Computed values

Calculations on sulvanite-type NbCu3Te4 with DFT-PBEsol yield a volume of 26.1 Å³ per atom.

With r2SCAN-L, we obtain for manganese(III) fluoride in C2/c (spins up-up-down-down) a net magnetic moment of 0.00 μB per atom.